Calculated properties

compound  symmetry  functional  volume [Å3/atom]
RuPtO$_4$  Cmmm  r2SCAN meta-GGA  10.7
Mn2F7  P21/m  r2SCAN+rVV10  13.0